missing In atom near the interface of amorphous Al$_2$O$_3$ with amorphous In$_3$GaZn$_2$O$_8$, within non-crystalline In$_3$GaZn$_2$O$_8$, 2.3 Å from interface no. 1
functional: TASK
remark: one site in one model; shallow levels aren't counted; includes a wider rearrangement of the stack
energetically favored charge state with the Fermi level at the top of the valence band of amorphous In$_3$GaZn$_2$O$_8$: 2 e
stable charge state with the Fermi level at the conduction band minimum of a-In$_3$GaZn$_2$O$_8$: -3 e